Simulation summary

Q: What does r2SCAN+rVV10 give for Ca3Pm3TlGeN2 (space group R-3m)?
A: The volume is 23.2 A^3/atom.

Task: estimate the r²SCAN result for BaIr2O5 (barium iridium oxide) (space group P-1).
Answer: density ρ 9.47 g/cm^3, formation energy with respect to competing phases 58 meV atom⁻¹, cohesive energy (E_coh) 5.25 eV/atom and N(EF) 0.28 per eV per atom

Task: estimate the r²SCAN result for Y3InN4 (space group Cmcm).
Answer: net magnetization 0.00 Bohr magnetons per atom

Q: What does r2SCAN+rVV10 give for Gd2PdAuSe5 (space group P1)?
A: The enthalpy of formation is -1.22 eV/atom.

Q: What does r²SCAN give for intermetallic Ir2MnGa (space group P4/mmm)?
A: The site magnetic moment (max.) is 3.75 μB, the net magnetization is 0.00 T, the abs(P(EF)) is 0.00 % and the energy gain of the FM state over the most stable alternative spin configuration is -17 meV per magnetic atom.

Task: estimate the r²SCAN result for intermetallic TiMn2Rh (space group P4mm).
Answer: enthalpy of formation -0.42 eV/atom

Q: What does r2SCAN+U give for Ti2Si2O7 (space group P21/c)?
A: The net magnetization is 0.00 Bohr magnetons per atom.

Task: estimate the r²SCAN result for W3Sn2 (space group P-3m1).
Answer: volume 22.9 A^3/atom

Task: estimate the r²SCAN result for Sc2ZrTaN5 (scandium zirconium tantalum nitride) (space group C2/m) (no spin).
Answer: theoretical energy gap 0.72 eV

Task: estimate the r²SCAN result for SrNbVO6 (strontium niobium vanadium oxide) (space group P4/mmm).
Answer: enthalpy of formation -2.84 eV/atom

Q: What does r²SCAN give for PdInF5 (space group C2/c)?
A: The density ρ is 5.02 g/cm^3, the formation energy with respect to competing phases is 67 meV atom⁻¹ and the cohesive energy (E_coh) is 3.70 eV/atom.

Task: estimate the r²SCAN result for BaSr3Ti2Tc2O12 (space group P4/mmm).
Answer: site magnetic moment (max.) 1.44 μB, net magnetization 0.00 T and energy gain of the FM state over the most stable alternative spin configuration -393 meV per magnetic atom

Q: What does r²SCAN give for Ta3Mo12Co (space group Pm-3m)?
A: The volume is 15.8 A^3/atom.

Task: estimate the r2SCAN+DMFT at 600 K with a fixed double counting result for Ni11Sb (nickel antimonide) (space group P-3m1) (double counting: fixed, bands: r2scan, kelvin: 600).
Answer: smaller of the magnetic-ion shares of the valence and conduction band edge states in DMFT, taken as 0 when no gap exists or a wide band sets it 0.00 %

Q: What does r²SCAN give for Be2B2O5 (space group C2)?
A: The volume is 7.1 A^3/atom.

Task: estimate the HSE result for Ge2ReO6 (space group P-31m).
Answer: theoretical smallest direct gap 2.55 eV